Simulation summary

* Sr6TiRu2O12 [C2/m]: r2SCAN rms displacement along one axis at 298 K (Sr) 0.079 Å, rms displacement along one axis at 298 K (Ti) 0.063 Å, rms displacement along one axis at 298 K (Ru) 0.052 Å, rms displacement along one axis at 298 K (O) 0.088 Å
* Nb₅B₆ [#65]: r2SCAN rms displacement along one axis at 298 K (Nb) 0.044 Å, rms displacement along one axis at 298 K (B) 0.061 Å
* MnCr(PO4)2 [P21/m]: r²SCAN+U rms displacement along one axis at 298 K (Mn) 0.068 Å, rms displacement along one axis at 298 K (Cr) 0.065 Å, rms displacement along one axis at 298 K (P) 0.065 Å, rms displacement along one axis at 298 K (O) 0.083 Å
* TlNdS2 [R-3m]: r²SCAN+rVV10 rms displacement along one axis at 298 K (Tl) 0.150 Å, rms displacement along one axis at 298 K (Nd) 0.093 Å, rms displacement along one axis at 298 K (S) 0.100 Å
* Ti₂Pd₃ [#63]: r2SCAN rms displacement along one axis at 298 K (Ti) 0.079 Å, rms displacement along one axis at 298 K (Pd) 0.090 Å
* SrGeN₂ [#15]: r2SCAN rms displacement along one axis at 298 K (Sr) 0.091 Å, rms displacement along one axis at 298 K (Ge) 0.059 Å, rms displacement along one axis at 298 K (N) 0.078 Å
* RhPS [#198]: r2SCAN rms displacement along one axis at 298 K (Rh) 0.050 Å, rms displacement along one axis at 298 K (P) 0.056 Å, rms displacement along one axis at 298 K (S) 0.058 Å
* LiInSe2 [Pna21]: r²SCAN+rVV10 rms displacement along one axis at 298 K (Li) 0.160 Å, rms displacement along one axis at 298 K (In) 0.127 Å, rms displacement along one axis at 298 K (Se) 0.128 Å
* NdCrS₃ [#62]: r2SCAN rms displacement along one axis at 298 K (Nd) 0.078 Å, rms displacement along one axis at 298 K (Cr) 0.072 Å, rms displacement along one axis at 298 K (S) 0.077 Å
* TaPd [#129]: r2SCAN rms displacement along one axis at 298 K (Ta) 0.059 Å, rms displacement along one axis at 298 K (Pd) 0.072 Å
* MgIn₂HfO₆ [#146]: r2SCAN rms displacement along one axis at 298 K (Mg) 0.074 Å, rms displacement along one axis at 298 K (In) 0.065 Å, rms displacement along one axis at 298 K (Hf) 0.061 Å, rms displacement along one axis at 298 K (O) 0.074 Å
* perovskite calcium hafnate: r2SCAN rms displacement along one axis at 298 K (Ca) 0.084 Å, rms displacement along one axis at 298 K (Hf) 0.055 Å, rms displacement along one axis at 298 K (O) 0.082 Å